Computed values

Task: estimate the HSE result for MnPt3O8 (No. 166).
Answer: volume 12.9 Å³ per atom